At the SevenNet-l3i5 (machine-learned potential) level, HfTaO4(11-20) surface (R-3m, rhombohedral) (7.1 Å slab) shows a specific surface energy of 1.04 J/m².
According to PBE, the (0001) surface of InGaO3 (R-3) (4.7 Å film) (remark: doubtful: it includes the strain energy of another functional's geometry) has a specific surface energy of 1.19 J/m².
According to r²SCAN, Ruddlesden-Popper barium orthoplumbate(001) surface (20.1 Å slab) (remark: doubtful: it includes the strain energy of another functional's geometry) has a specific surface energy of 0.62 J/m².
At the optB86b-vdW level, the (010) surface of PtGe2 (Pnnm) (12.4 Å film) (remark: doubtful: it includes the strain energy of another functional's geometry) shows a specific surface energy of 1.40 J/m².
At the LDA level, the (001) face of palladium diarsenide (PdAs2) (C2/c, monoclinic) (8.0 Å slab) shows a specific surface energy of 1.42 J/m².
According to revPBE, RuNiGe2(001) surface (P21, monoclinic) (4.7 Å slab) (remark: doubtful: it includes the strain energy of another functional's geometry) has a specific surface energy of 0.96 J/m².
At the r²SCAN level, the (010) surface of HfNiGeSi (P21/m) (3.7 Å film) (remark: doubtful: it includes the strain energy of another functional's geometry) shows a specific surface energy of 1.69 J/m².
According to PBE, CoFe(100) surface (Cmmm, orthorhombic) (8.3 Å slab) (remark: doubtful: it includes the strain energy of another functional's geometry) has a specific surface energy of 2.78 J/m².
According to EAM (force field), TaCo3(0001) surface (R-3m, rhombohedral) (10.3 Å slab) has a specific surface energy of 2.04 J/m².
At the r²SCAN level, ScAlN2(010) surface (Pmmn, orthorhombic) (4.4 Å slab) (remark: doubtful: it includes the strain energy of another functional's geometry) shows a specific surface energy of 1.13 J/m².
According to r²SCAN+SOC, TiTaAl4(010) surface (Amm2, orthorhombic) (5.9 Å slab) (remark: doubtful: it includes the strain energy of another functional's geometry) has a specific surface energy of 1.96 J/m².
At the PBE level, pyrite-type palladium diselenide(111) surface (7.3 Å slab) shows a specific surface energy of 0.57 J/m².